formula & functional & remark & result \\
\hline
gas-phase reaction As(NMe2)3 + H2O → As(NMe2)2(OH) + HNMe2 & transition-state theory on ωB97M(2)//PBE0-D3(BJ) & not checked against measurements; the barrier from the reactants' complex may be much higher & log10 of the rate per molecule in s⁻¹ at a co-reactant partial pressure of 100 Pa and 200 °C -6.2; log10 of the rate per molecule in s⁻¹ at a co-reactant partial pressure of 100 Pa and 300 °C -4.8; log10 of the rate per molecule in s⁻¹ at a co-reactant partial pressure of 100 Pa and 400 °C -3.7 \\
gas-phase reaction MoOCl3 + H2 → Mo(O)HCl2 + HCl & transition-state theory on ωB97M(2)//PBE0-D3(BJ) & not checked against measurements & log10 of the rate per molecule in s⁻¹ at a co-reactant partial pressure of 100 Pa and 200 °C -7.2; log10 of the rate per molecule in s⁻¹ at a co-reactant partial pressure of 100 Pa and 300 °C -5.2; log10 of the rate per molecule in s⁻¹ at a co-reactant partial pressure of 100 Pa and 400 °C -3.8 \\
gas-phase reaction SiMe3(NEt2) + HF → SiMe3F + HNEt2 & transition-state theory on ωB97M(2)//PBE0-D3(BJ) & not checked against measurements; the barrier from the reactants' complex may be much higher & log10 of the rate per molecule in s⁻¹ at a co-reactant partial pressure of 100 Pa and 200 °C 0.2; log10 of the rate per molecule in s⁻¹ at a co-reactant partial pressure of 100 Pa and 300 °C 0.5; log10 of the rate per molecule in s⁻¹ at a co-reactant partial pressure of 100 Pa and 400 °C 0.7 \\
gas-phase reaction Nb(OtBu)5 + H2O → Nb(OH)(OtBu)4 + tBuOH & transition-state theory on ωB97M-V//PBE0-D3(BJ) & not checked against measurements; the saddle lies below the separated products; the reactants first form a complex; the barrier from the reactants' complex may be much higher & log10 of the rate per molecule in s⁻¹ at a co-reactant partial pressure of 100 Pa and 200 °C 3.2; log10 of the rate per molecule in s⁻¹ at a co-reactant partial pressure of 100 Pa and 300 °C 2.9; log10 of the rate per molecule in s⁻¹ at a co-reactant partial pressure of 100 Pa and 400 °C 2.7 \\
gas-phase reaction InEt3 + H2O → InEt2(OH) + C2H6 & transition-state theory on PBE0-D3(BJ) & not checked against measurements; the barrier from the reactants' complex may be much higher & log10 of the rate per molecule in s⁻¹ at a co-reactant partial pressure of 100 Pa and 200 °C -1.0; log10 of the rate per molecule in s⁻¹ at a co-reactant partial pressure of 100 Pa and 300 °C -0.4; log10 of the rate per molecule in s⁻¹ at a co-reactant partial pressure of 100 Pa and 400 °C 0.1 \\
gas-phase reaction Bi(OEt)3 + NH3 → Bi(NH2)(OEt)2 + EtOH & transition-state theory on ωB97M(2)//PBE0-D3(BJ) & not checked against measurements; the saddle lies below the separated products; the barrier from the reactants' complex may be much higher & log10 of the rate per molecule in s⁻¹ at a co-reactant partial pressure of 100 Pa and 200 °C -2.7; log10 of the rate per molecule in s⁻¹ at a co-reactant partial pressure of 100 Pa and 300 °C -1.9; log10 of the rate per molecule in s⁻¹ at a co-reactant partial pressure of 100 Pa and 400 °C -1.4 \\
gas-phase reaction RhCp(C2H4)2 + NH3 → Rh(NH2)(C2H4)2 + CpH & transition-state theory on PBE0-D3(BJ) & not checked against measurements; the saddle lies below the separated products; the barrier from the reactants' complex may be much higher & log10 of the rate per molecule in s⁻¹ at a co-reactant partial pressure of 100 Pa and 200 °C -15.6; log10 of the rate per molecule in s⁻¹ at a co-reactant partial pressure of 100 Pa and 300 °C -12.6; log10 of the rate per molecule in s⁻¹ at a co-reactant partial pressure of 100 Pa and 400 °C -10.4 \\
gas-phase reaction AlH3 + HF → AlH2F + H2 & transition-state theory on ωB97M(2)//PBE0-D3(BJ) & not checked against measurements; the reactants first form a complex; the barrier from the reactants' complex may be much higher; at the collision or kT/h limit & log10 of the rate per molecule in s⁻¹ at a co-reactant partial pressure of 100 Pa and 200 °C 7.0 \\